r2SCAN ΔSCF on r2SCAN+rVV10 geometries run on amorphous SiO2 with 2.1 OSiMe3 and 2.1 OH per nm², C atom (in CO; bonded to O, and to C and Si of the surface) of reacted CO (turned into C2H3O (with CH3 from the slab, on Si)), coverage 0.69 per nm² (remark: its lab check passed, but had no case like this; one small patch, and a learned potential made the glass; the surface is metastable, as it has a lower form; other products may be lower; less sure, as electrons probably drifted into a level that the hole pulls down) finished: E_B(C 1s) (adsorbate-free surface E_vac = 0, calibrated to one experimental line) = 291.59 eV
PBEsol ΔSCF on r2SCAN+rVV10 geometries run on bare m-HfO2(001) surface, C atom (in C4H13N2Si; bonded to 3 H and N; one of 4 alike) of reacted SiH(NMe2)3 (split into C4H13N2Si (on Hf and O) and C2H6N (on Hf)), adsorbed at a surface density of 0.95 × 10¹⁴ per cm² (remark: its lab check passed, but had no case like this; the surface is metastable, as it has a lower form; other products may be lower) finished: E_B(C 1s) (adsorbate-free surface E_vac = 0, calibrated to one experimental line) = 291.28 eV